Computed values

transition-state theory on HSE06-D3(BJ)//r2SCAN+rVV10 with a ωB97M-V cluster correction predicts that the reaction N-H* + InCl3 → N-InCl2* + HCl (first ligand exchange) on NH2/NH-terminated β-Si3N4(0001) (6.0 and 6.0 nm⁻², respectively) (1.50 nm² surface cell) (remark: r2SCAN+rVV10 missed its lab check on barriers; the products lie above the transition state) has a log10 of the rate constant of crossing the barrier in s⁻¹ (from the adsorbed state, 100 °C) of 0.6, a log10 of the rate constant of crossing the barrier in s⁻¹ (from the adsorbed state, 200 °C) of 3.0, a log10 of the rate constant of crossing the barrier in s⁻¹ (from the adsorbed state, 300 °C) of 4.6 and a log10 of the rate constant of crossing the barrier in s⁻¹ (from the adsorbed state, 400 °C) of 5.7. transition-state theory on rev-vdW-DF2//r2SCAN+rVV10 predicts that the reaction O-WCl4* + ZnEt2 → O-WEtCl3* + ZnEtCl (ligand swap with a co-reactant; following O-H* + WCl5 → O-WCl4* + HCl; the grafted W is bonded to one O and one OH of the surface) on α-cristobalite SiO2(101) with 4.9 single silanols per nm² (1.63 nm² cell) (remark: not checked against measurements) has a log10 of the rate constant of crossing the barrier in s⁻¹ (from the adsorbed state, 100 °C) of 10.2, a log10 of the rate constant of crossing the barrier in s⁻¹ (from the adsorbed state, 200 °C) of 10.8, a log10 of the rate constant of crossing the barrier in s⁻¹ (from the adsorbed state, 300 °C) of 11.2 and a log10 of the rate constant of crossing the barrier in s⁻¹ (from the adsorbed state, 400 °C) of 11.5.